MnPt7 (I4/mmm) by DFT-PBEsol => electronic density of states near the Fermi level (within about 0.4 eV) 1.084 states/eV per atom, maximum atom-resolved spin moment 3.918 μ_B
rhombohedral LaFeO3 (R-3c), -2% uniaxial strain along [0001] by DFT-r2SCAN => magnetization M 0.98 μB/atom [lab value: unstrained LaFeO3 (orthorhombic perovskite, Pnma): saturation moment per atom = 0.0088 μB (single crystal, in a saturating field, weak ferromagnetic moment of canted antiferromagnet)]
TaMoCN (R3m), on the lattice of TaNbCN by DFT-HSE06 => calculated bandgap 0.00 eV
FeLaSr₂O₆ (Fm3̄m) by HSEsol (remark: not the ground state; doubtful) => orientationally averaged effective hole mass (harmonic average) 1.764 m₀